DFT results

Within r²SCAN, Co₄KS₄ [#65] is found to have a largest atomic moment of 1.96 μB, a magnetisation of 0.31 T, a size of the spin polarisation at Fermi level of 98 % and a lead of parallel spins over the best other order of -46 meV per magnetic atom.
B₂HfNi₃ [#191] was studied in r²SCAN, where its largest atomic moment equals 0.24 μB, its magnetisation equals 0.21 T, its size of the spin polarisation at Fermi level equals 19 % and its lead of parallel spins over the best other order equals 10 meV per magnetic atom.
CuTcOCl3 [Pmmn] was studied in r2SCAN+rVV10 (remark: the magnetic order is undecided), where its largest atomic moment equals 0.11 μB, its magnetisation equals 0.00 T, its size of the spin polarisation at Fermi level equals 0.0 % and its lead of parallel spins over the best other order equals 0.0 meV per magnetic atom.
Within GGA-PBE, CsTe [#221] is found to have a largest atomic moment of 0.85 μB, a magnetisation of 0.12 T, a size of the spin polarisation at Fermi level of 85 % and a lead of parallel spins over the best other order of 34 meV per magnetic atom.